Computed values

With PET-MAD-S 1.6 (machine-learned potential), we obtain for In4AuCu in I422, #97 (remark: without LO-TO splitting) a highest phonon wavenumber at q = 0 (without LO–TO splitting) of 169 1/cm.
With DFT (PBEsol), we obtain for T′-phase La2CuO4 (-0.75% biaxial strain parallel to (100)) a min. optical phonon freq. at Γ (imag. as negative) of 124.6 1/cm.